Computed values

bare Mo(110), O atom (bonded to 3 Mo of the surface) of the adsorbed product of the step OMe* → O* + CH3* (earlier: OMe is adsorbed alone), coverage 0.89 per nm²; r2SCAN+rVV10 (remark: the product may have lower forms); length of the shortest bond from oxygen to surface molybdenum 2.03 Å; longest O–Mo(surf) bond length 2.08 Å; vertical distance above the highest heavy atom of the adsorbate-free surface 1.2 Å